β-Si3N4 (0001) with surface densities of 6.0 nm⁻² for NH2 and 6.0 nm⁻² for NH, Si atom (in C2H10N3Si; bonded to H and 2 N, and to N of the surface) of the adsorbed product of the step N-SiH(NMe2)2* + N2H4 → N-SiH(NMe2)(NHNH2)* + HNMe2 (earlier: SiH(NMe2)3 binds at N-H and loses NMe2 as HNMe2), adsorption density 0.67 nm⁻² by r2SCAN ΔSCF on r2SCAN+rVV10 geometries (remark: its lab check passed, but had no case like this; the product may have lower forms) => Si 2p3/2 binding energy (referenced to the vacuum level of the adsorbate-free surface, calibrated to one measured line) 105.14 eV, EB(Si 2p3/2) − EB(substrate Si 2p3/2) 0.47 eV, initial-state contribution to the substrate-referenced silicon 2p3/2 binding-energy shift 0.02 eV, core-hole screening contribution to the Si 2p3/2 BE shift relative to the substrate signal 0.45 eV
bare C54-phase TiSi2(001), Si atom (bonded to 3 H and N, and to Ti of the surface) of intact adsorbed SiH3(NiPr2), adsorption density 0.64 nm⁻² by RPBE ΔSCF on r2SCAN+rVV10 geometries (remark: its lab check passed, but had no case like this; the thin slab distorts; the surface is metastable, as it has a lower form; a bond of the surface opens) => BE(Si 2p3/2) relative to the Fermi edge with single-line experimental calibration 100.28 eV, EB(Si 2p3/2) − EB(substrate Si 2p3/2) 1.20 eV